Simulation summary

Cs3NaAg2As2 (space group Pm, monoclinic) by r2SCAN+rVV10 → electric field gradient Vzz at Na 1.23 ×10²¹ V/m², EFG asymmetry parameter η at the Na site 0.47, modulus of the sodium nuclear quadrupole coupling e²Qq/h 3.10 MHz, highest NQR transition frequency for Na 1.61 MHz, electric field gradient Vzz at Ag -20.6 ×10²¹ V/m², EFG asymmetry parameter η at the Ag site 0.21
AuZnSn2 (space group R3m, rhombohedral) by r2SCAN → electric field gradient Vzz at Zn 5.29 ×10²¹ V/m², EFG asymmetry parameter η at the Zn site 0.01, modulus of the zinc nuclear quadrupole coupling e²Qq/h 15.6 MHz, highest NQR transition frequency for Zn 4.68 MHz
ZrNi2Pt (space group P4/mmm) by r2SCAN → electric field gradient Vzz at Zr 2.72 ×10²¹ V/m², EFG asymmetry parameter η at the Zr site 0.00, modulus of the zirconium nuclear quadrupole coupling e²Qq/h 11.6 MHz, highest NQR transition frequency for Zr 3.48 MHz, electric field gradient Vzz at Ni 2.86 ×10²¹ V/m², EFG asymmetry parameter η at the Ni site 0.98
C20H24BrNO3 (space group P1, triclinic) by r2SCAN+rVV10 → electric field gradient Vzz at N -6.65 ×10²¹ V/m², EFG asymmetry parameter η at the N site 0.26, modulus of the nitrogen nuclear quadrupole coupling e²Qq/h 3.29 MHz, highest NQR transition frequency for N 2.68 MHz, electric field gradient Vzz at Br 73.0 ×10²¹ V/m², EFG asymmetry parameter η at the Br site 0.12
Tl2NiCl5 (space group P4/mmm, tetragonal) by r2SCAN+U+rVV10 → electric field gradient Vzz at Tl 7.92 ×10²¹ V/m², EFG asymmetry parameter η at the Tl site 0.15, electric field gradient Vzz at Ni -1.78 ×10²¹ V/m², EFG asymmetry parameter η at the Ni site 0.00, modulus of the nickel nuclear quadrupole coupling e²Qq/h 6.95 MHz, highest NQR transition frequency for Ni 3.48 MHz
Rh2TaGe (space group Cmcm, orthorhombic) by r2SCAN → electric field gradient Vzz at Ge -5.13 ×10²¹ V/m², EFG asymmetry parameter η at the Ge site 0.54, modulus of the germanium nuclear quadrupole coupling e²Qq/h 24.3 MHz, highest NQR transition frequency for Ge 3.95 MHz
Sc5In2Bi2 (space group Cmce, orthorhombic) by r2SCAN+rVV10 → electric field gradient Vzz at In 8.51 ×10²¹ V/m², EFG asymmetry parameter η at the In site 0.05, modulus of the indium nuclear quadrupole coupling e²Qq/h 159 MHz, highest NQR transition frequency for In 26.5 MHz, electric field gradient Vzz at Bi 6.05 ×10²¹ V/m², EFG asymmetry parameter η at the Bi site 0.94
LaYGe (space group I4/mmm, tetragonal) by r2SCAN → electric field gradient Vzz at Ge -2.11 ×10²¹ V/m², EFG asymmetry parameter η at the Ge site 0.00, modulus of the germanium nuclear quadrupole coupling e²Qq/h 10.0 MHz, highest NQR transition frequency for Ge 1.67 MHz
Ca4AgZn3 (space group Pmm2, orthorhombic) by r2SCAN → electric field gradient Vzz at Ag 6.00 ×10²¹ V/m², EFG asymmetry parameter η at the Ag site 0.98
YAlGeO5 (space group C2/c, monoclinic) by r2SCAN → electric field gradient Vzz at Ge 3.04 ×10²¹ V/m², EFG asymmetry parameter η at the Ge site 0.26, modulus of the germanium nuclear quadrupole coupling e²Qq/h 14.4 MHz, highest NQR transition frequency for Ge 2.39 MHz
MoAt3 (space group P6_3/mcm, hexagonal) by r2SCAN+rVV10 → electric field gradient Vzz at Mo -0.83 ×10²¹ V/m², EFG asymmetry parameter η at the Mo site 0.00, modulus of the molybdenum nuclear quadrupole coupling e²Qq/h 0.443 MHz, highest NQR transition frequency for Mo 0.133 MHz, electric field gradient Vzz at At -85.9 ×10²¹ V/m², EFG asymmetry parameter η at the At site 0.48
BaAu2Si2 (space group Fddd, orthorhombic) by r2SCAN → electric field gradient Vzz at Ba -0.52 ×10²¹ V/m², EFG asymmetry parameter η at the Ba site 0.79, modulus of the barium nuclear quadrupole coupling e²Qq/h 2.99 MHz, highest NQR transition frequency for Ba 1.64 MHz, electric field gradient Vzz at Si 3.39 ×10²¹ V/m², EFG asymmetry parameter η at the Si site 0.92
ZnSn2O5 (space group Cmcm, orthorhombic) by r2SCAN → electric field gradient Vzz at Zn 4.30 ×10²¹ V/m², EFG asymmetry parameter η at the Zn site 0.19, modulus of the zinc nuclear quadrupole coupling e²Qq/h 12.7 MHz, highest NQR transition frequency for Zn 3.78 MHz, electric field gradient Vzz at Sn -4.10 ×10²¹ V/m², EFG asymmetry parameter η at the Sn site 0.19
Fr4ZnSb2 (space group R-3m, rhombohedral) by r2SCAN+rVV10 → electric field gradient Vzz at Zn -14.3 ×10²¹ V/m², EFG asymmetry parameter η at the Zn site 0.00, modulus of the zinc nuclear quadrupole coupling e²Qq/h 42.2 MHz, highest NQR transition frequency for Zn 12.7 MHz, electric field gradient Vzz at Sb 10.0 ×10²¹ V/m², EFG asymmetry parameter η at the Sb site 0.00
CoInTaS3 (space group P2_1/m, monoclinic) by r2SCAN → electric field gradient Vzz at Co 3.39 ×10²¹ V/m², EFG asymmetry parameter η at the Co site 0.61, modulus of the cobalt nuclear quadrupole coupling e²Qq/h 34.4 MHz, highest NQR transition frequency for Co 7.09 MHz, electric field gradient Vzz at In -3.43 ×10²¹ V/m², EFG asymmetry parameter η at the In site 0.95
nickeline (NiAs) (space group P63/mmc) by r2SCAN → electric field gradient Vzz at Ni -2.07 ×10²¹ V/m², EFG asymmetry parameter η at the Ni site 0.00, modulus of the nickel nuclear quadrupole coupling e²Qq/h 8.12 MHz, highest NQR transition frequency for Ni 4.06 MHz, electric field gradient Vzz at As 4.49 ×10²¹ V/m², EFG asymmetry parameter η at the As site 0.00
La2RuAgZn (space group P2_1/m, monoclinic) by r2SCAN → electric field gradient Vzz at Ru -15.4 ×10²¹ V/m², EFG asymmetry parameter η at the Ru site 0.19, modulus of the ruthenium nuclear quadrupole coupling e²Qq/h 171 MHz, highest NQR transition frequency for Ru 51.0 MHz, electric field gradient Vzz at Ag 6.27 ×10²¹ V/m², EFG asymmetry parameter η at the Ag site 0.52
SrIrSi (space group P2_13, cubic) by r2SCAN → electric field gradient Vzz at Sr -1.44 ×10²¹ V/m², EFG asymmetry parameter η at the Sr site 0.00, modulus of the strontium nuclear quadrupole coupling e²Qq/h 10.6 MHz, highest NQR transition frequency for Sr 1.77 MHz, electric field gradient Vzz at Si 5.16 ×10²¹ V/m², EFG asymmetry parameter η at the Si site 0.00
Tl2MnCrF6 (space group I4/mmm, tetragonal) by r2SCAN+U → electric field gradient Vzz at Cr -4.46 ×10²¹ V/m², EFG asymmetry parameter η at the Cr site 0.00, modulus of the chromium nuclear quadrupole coupling e²Qq/h 16.2 MHz, highest NQR transition frequency for Cr 8.09 MHz
BaAg2SnSe4 (space group I222, orthorhombic) by r2SCAN+rVV10 → electric field gradient Vzz at Ag -13.6 ×10²¹ V/m², EFG asymmetry parameter η at the Ag site 0.44, electric field gradient Vzz at Ba -2.28 ×10²¹ V/m², EFG asymmetry parameter η at the Ba site 0.53, modulus of the barium nuclear quadrupole coupling e²Qq/h 13.0 MHz, highest NQR transition frequency for Ba 6.80 MHz
C26H20B2F8N8Pd (space group P-1) by r2SCAN+rVV10 → electric field gradient Vzz at B -0.172 ×10²¹ V/m², EFG asymmetry parameter η at the B site 0.82, modulus of the boron nuclear quadrupole coupling e²Qq/h 0.169 MHz, highest NQR transition frequency for B 0.093 MHz
NiPtTe4 (space group P2/m, monoclinic) by r2SCAN+rVV10 → electric field gradient Vzz at Ni -1.00 ×10²¹ V/m², EFG asymmetry parameter η at the Ni site 0.54, modulus of the nickel nuclear quadrupole coupling e²Qq/h 3.92 MHz, highest NQR transition frequency for Ni 2.05 MHz
La3RhSi3 (space group C2/m) by r2SCAN → electric field gradient Vzz at Rh 5.11 ×10²¹ V/m², EFG asymmetry parameter η at the Rh site 0.75
NaCuCrCl6 (space group C2) by r2SCAN+U → electric field gradient Vzz at Na -0.28 ×10²¹ V/m², EFG asymmetry parameter η at the Na site 0.25, modulus of the sodium nuclear quadrupole coupling e²Qq/h 0.711 MHz, highest NQR transition frequency for Na 0.359 MHz, electric field gradient Vzz at Cu -19.4 ×10²¹ V/m², EFG asymmetry parameter η at the Cu site 0.02
Y2ScInN (space group P4/mmm, tetragonal) by r2SCAN → electric field gradient Vzz at In -4.64 ×10²¹ V/m², EFG asymmetry parameter η at the In site 0.00, modulus of the indium nuclear quadrupole coupling e²Qq/h 86.5 MHz, highest NQR transition frequency for In 14.4 MHz, electric field gradient Vzz at N 0.29 ×10²¹ V/m², EFG asymmetry parameter η at the N site 0.00
ZnPtTeO6 (space group P-31c) by r2SCAN → electric field gradient Vzz at O -15.4 ×10²¹ V/m², EFG asymmetry parameter η at the O site 0.27, modulus of the oxygen nuclear quadrupole coupling e²Qq/h 9.55 MHz, highest NQR transition frequency for O 2.83 MHz
Y4CuGa12 (space group Im-3m) by r2SCAN → electric field gradient Vzz at Y 4.41 ×10²¹ V/m², EFG asymmetry parameter η at the Y site 0.00, electric field gradient Vzz at Cu 0.00 ×10²¹ V/m²
IrZn6 (space group Fm-3m, cubic) by r2SCAN → electric field gradient Vzz at Ir 0.00 ×10²¹ V/m², electric field gradient Vzz at Zn -7.46 ×10²¹ V/m², EFG asymmetry parameter η at the Zn site 0.80, modulus of the zinc nuclear quadrupole coupling e²Qq/h 22.0 MHz, highest NQR transition frequency for Zn 6.02 MHz
Ba2MnNbO6 (space group Pnma, orthorhombic) by r2SCAN+U → electric field gradient Vzz at Ba 2.47 ×10²¹ V/m², EFG asymmetry parameter η at the Ba site 0.69, modulus of the barium nuclear quadrupole coupling e²Qq/h 14.1 MHz, highest NQR transition frequency for Ba 7.60 MHz, electric field gradient Vzz at Mn -2.74 ×10²¹ V/m², EFG asymmetry parameter η at the Mn site 0.30
RbSrTiCl6 (space group Cc, monoclinic) by r2SCAN+U+rVV10 → electric field gradient Vzz at Rb 2.37 ×10²¹ V/m², EFG asymmetry parameter η at the Rb site 0.11, modulus of the rubidium nuclear quadrupole coupling e²Qq/h 7.66 MHz, highest NQR transition frequency for Rb 3.84 MHz, electric field gradient Vzz at Sr 2.80 ×10²¹ V/m², EFG asymmetry parameter η at the Sr site 0.39
LiMn2O2(PO4)2 (space group P1, triclinic) by r2SCAN+U → electric field gradient Vzz at Li 0.133 ×10²¹ V/m², EFG asymmetry parameter η at the Li site 0.34, modulus of the lithium nuclear quadrupole coupling e²Qq/h 0.128 MHz, highest NQR transition frequency for Li 0.065 MHz
Ba2Pt4SnGe3 (space group P-4m2, tetragonal) by r2SCAN → electric field gradient Vzz at Ba 2.80 ×10²¹ V/m², EFG asymmetry parameter η at the Ba site 0.32, modulus of the barium nuclear quadrupole coupling e²Qq/h 16.0 MHz, highest NQR transition frequency for Ba 8.12 MHz, electric field gradient Vzz at Sn -14.4 ×10²¹ V/m², EFG asymmetry parameter η at the Sn site 0.00